Simulation summary

## gaseous TaS⁻, triplet, anion of: tantalum monosulfide
PBE0-D3(BJ)//ωB97X-D3(BJ) results
remark: the singlet is spin-contaminated, so the true gap is probably about twice this
electronic energy difference (singlet minus triplet): 0.36 eV

## NiSi grain boundary (MnP structure type, asymmetric, 96°, planes (3 -2 5)/(-4 1 -5))
RPBE results
remark: not checked against measurements; a lower structure may exist
γ_GB: 0.94 J/m^2